Ba-122 (BaFe2As2), P atom occupying an As lattice site (PAs), 25% P doping by DFT-PBE (remark: doubtful) -> lattice constant a 3.938 Å, lattice constant c 12.59 Å, mean distance from the doped site to its 4 nearest neighbours 2.205 Å, change in volume per atom -2.227 %
Si4Ge3C [P-43m] by DFT (LDA) -> lattice constant a 5.195 Å
HfZrN2 [P-6m2] by DFT (r2SCAN) -> lattice constant a 3.160 Å, lattice constant c 5.454 Å
Fe2Co2Ni [C2/m] by DFT-PBE -> lattice constant a 8.289 Å, lattice constant b 2.493 Å, lattice constant c 6.153 Å, density 8.496 g/cm³, mean distance to the nearest neighbour 2.469 Å, β of the conventional cell 117.6 °
half-Heusler LiZnN, Hg atom occupying a Li lattice site (HgLi), 1-in-16 replacement by DFT-PBEsol -> lattice constant a 4.926 Å, mean distance from the doped site to its 4 nearest neighbours 2.372 Å, change in volume per atom 4.702 %
ordered Sn0.4Si0.6 [R3m], P atom occupying a Si lattice site (PSi) (site 4 of 6), 16.7% P doping by DFT-PBEsol -> lattice constant a 4.154 Å, lattice constant c 50.60 Å, mean distance from the doped site to its 4 nearest neighbours 2.494 Å, change in volume per atom -0.141 %
EuAg4Sb2 [R-3m], Au atom occupying an Ag lattice site (AuAg) (6-fold site), 25% Au doping by DFT-PBE -> lattice constant a 4.747 Å, lattice constant c 24.84 Å, mean distance from the doped site to its 6 nearest neighbours 2.919 Å, change in volume per atom 0.524 %
Ti2NbCAs2 [P3m1], Bi atom occupying a Ti lattice site (BiTi) (6-fold site), 1-in-8 replacement by DFT-PBEsol -> lattice constant a 3.265 Å, lattice constant c 9.882 Å, mean distance from the doped site to its 6 nearest neighbours 2.883 Å, change in volume per atom 4.028 %